Simulation summary

At the PBEsol level, Re (space group No. 194) (under (101̄0)[1̄21̄0] shear, all other stress components relaxed) (remark: in r2SCAN the structure is unstable, or nearly so, even before it's strained) shows a true shear stress (at 17.5% shear strain) of 16.4 GPa, a true shear stress (at 19.2% shear strain) of 15.9 GPa and a true shear stress (at 21% shear strain) of 15.5 GPa.
According to DD-PBE0 on HSE06 geometries, C on Al's site next to Zn on Al's site in α-Al2O3 (space group R-3c) (charge -1, spin 1/2, about C1 symmetry, nucleus: O with 1 C at 1.36 Å, 1 Zn at 2.02 Å and 2 Al at 2.06 to 2.15 Å, 1.36 Å from the atom with the most spin) has an isotropic ¹⁷O hyperfine coupling a of -17.2 MHz, an axial ¹⁷O hyperfine coupling b (A∥ = a + 2b) of -14.4 MHz, a quadrupole coupling eQVzz/h of ¹⁷O of -9.23 MHz and a net spin on the atom (in its Voronoi cell) of 0.070 electrons.
According to r2SCAN, an extra Ti atom in porous organosilicate glass (SiCOH) with two methyl groups to three Si (0 charge state, average over supercells) (remark: the glass is a bond-switching model; charge or spin leaves the guest in some cells; a saddle is unconfirmed) has a Bader charge of Ti (at the transition state of migration) of 1.53 e, a net spin moment (at the transition state of migration) of 1.3 μB, a distance from Ti to its nearest atom (at the transition state of migration) of 1.92 Å and a strain energy of the glass (at the transition state of migration) of 9.35 eV.
At the DD-PBE0 on HSE06 geometries level, Al on Zr's site next to Sc on Hf's site in HfZrO4 (space group Pc) (polar orthorhombic phase, Hf and Zr in alternate (001) planes, charge -1, spin 1/2, about C1 symmetry, nucleus: Zr with 7 O at 2.03 to 2.31 Å, 4.72 Å from the atom with the most spin) (remark: this charge is never the stable one) shows a quadrupole coupling eQVzz/h of ⁹¹Zr of 23.8 MHz and a net spin on the atom (in its Voronoi cell) of 0.001 electrons.